| compound | space group | case | method | remark | static dielectric constant ε0 | experimental value |
|---|---|---|---|---|---|---|
| CaMg2Ga2N4 | Cm | on the lattice of CaMg2Al2N4 | PBEsol | - | 17.3 | - |
| HfTiSi2S8 | I-4m2, #119 | -1.5% uniaxial strain along [100] | r2SCAN | - | 17.6 | - |
| B2PAs | P-4m2, #115 | at 4 GPa | LDA | doubtful | 9.7 | - |
| Ra4SrO5 | I4/m, #87 | on the lattice of Ba4SrO5 | r2SCAN | - | 38.2 | - |
| BeZn3Te4 | P-43m, #215 | +3% biaxial strain in the (001) plane, other dimensions held | r2SCAN | - | 10.7 | - |
| Sr3NF3 | P2_1/m, #11 | - | PBEsol | - | 13.1 | - |
| LiAg3TiS4 | P-43m | - | r2SCAN | - | 25.3 | - |
| YCuSnSe2S | Cc, #9 | -1.2% biaxial strain in the (100) plane | r2SCAN | - | 20.7 | - |
| Li2BeSiTe4 | I-4, #82 | at 6 GPa | r2SCAN+D3(BJ)-ATM | - | 8.0 | - |
| Rb2PbCd2Se4 | C2/m, #12 | - | PBEsol | - | 20.4 | - |
| MgIn2GeO6 | R-3, #148 | - | PBEsol | - | 17.9 | - |
| anatase-type zirconium oxide | I4_1/amd, #141 | - | r2SCAN+D3(BJ) | - | 14.9 | ZrO2 (phase not stated): static permittivity = 25 (approximate value) |
| CaSc2SnO6 | R3, #146 | - | PBEsol | - | 15.7 | - |
| NaAgBr2 | R-3m | - | PBEsol | - | 9.5 | - |
| ZnInAlSe3Te | P1, #1 | - | r2SCAN | - | 9.8 | - |
| thortveitite-type indium pyrosilicate | - | -0.8% uniaxial strain along [010] | PBEsol | - | 9.5 | - |